Computed values

evGW0@r²SCAN gives GaNbO4 [No. 18] (cell parameters taken from AlNbO4) a computed smallest direct gap of 4.050 eV.

HSE06 hybrid DFT predicts that Cd3In3P3Se2S [No. 8] (at a pressure of 1.5 GPa) has a computed smallest direct gap of 1.530 eV.